Calculated properties

orthorhombic SnSi5 (Fmm2), V_Sn[0] center (site 1 of 2), simulation box of 36 atoms by GGA-PBEsol (remark: doubtful) → calculated gap between filled and empty levels 0.000 eV
ordered InSe0.5S0.5, Sb_Se center in a sheet, 11.1% Sb-doped by HSE06 hybrid DFT (remark: doubtful: the step to a band edge, which was taken from another method's bands, may not hold here) → calculated gap between filled and empty levels 0.192 eV
rhombohedral ordered In0.2Ga0.4Al0.4As (R3m), Si_Ga center (site 1 of 2), 25% Si-doped by DFT-LDA → calculated gap between filled and empty levels 0.000 eV
orthorhombic MnNiZn2Te4 (Pmm2), subjected to +2% equibiaxial strain parallel to (001), a {001} plane of the underlying tetragonal lattice by GGA-PBEsol (remark: doubtful: the moment doesn't fit the electron count, so bands are partly filled on this k-mesh) → calculated gap between filled and empty levels 0.000 eV
trigonal TlGaSSe (P3m1) by r2SCAN+D3(BJ) → calculated gap between filled and empty levels 0.158 eV
In3PAs2 (I-4m2), neutral As vacancy, under -1.5% of biaxial strain in the (001) plane, 30-atom cell by GGA-PBE (remark: doubtful: the moment doesn't fit the electron count, so bands are partly filled on this k-mesh) → calculated gap between filled and empty levels 0.000 eV
monoclinic ordered In0.2Ga0.8Sb (Cm), V_Ga[0] center (site 1 of 4), simulation box of 30 atoms by PBEsol+D3(BJ) (remark: doubtful: the moment doesn't fit the electron count, so bands are partly filled on this k-mesh) → calculated gap between filled and empty levels 0.000 eV
monoclinic ordered Sn0.2Si0.3Ge0.5 (Cm), Bi_Sn center (site 2 of 2), 1 out of 6 by GGA-PBE → calculated gap between filled and empty levels 0.000 eV